formula & symmetry & method & enthalpy of formation [eV atom⁻¹] \\
\hline
TaVC₂ & Pmmn, no. 59 & DFT-r2SCAN & -0.63 \\
Ca6Si2O & Fm-3m & SevenNet-l3i5 (machine-learned potential) & -0.88 \\